Simulation summary

## ZnScInS₃ (Cmcm)
r2SCAN meta-GGA results
pressure derivative of the band gap: -63.7 meV/GPa
calculated volume deformation potential of the band gap aV: 2.16 eV
calculated slope of the minimum direct gap vs. ln(V/V0): 2.68 eV
bulk modulus: 33.9 GPa

## Ca₄RhPd₂ (R3̄m)
r2SCAN meta-GGA results
Im ε_inter at ħω = 0.5 eV: 38
Im ε_inter at ħω = 0.75 eV: 74
Im ε_inter at ħω = 1 eV: 50
Im ε_inter at ħω = 1.25 eV: 26
Im ε_inter at ħω = 1.5 eV: 22
Im ε_inter at ħω = 2 eV: 12

## Sr2CuAs2 (C2/m)
r²SCAN+rVV10 results
DOS at EF: 0.036 per eV per atom

## C₁₈H₂₀N₄O₈ (P1̄)
r²SCAN+rVV10 results
E_hull: 334 meV/atom
cohesive energy Ec: 4.80 eV per atom
mass per unit volume: 1.57 g/cc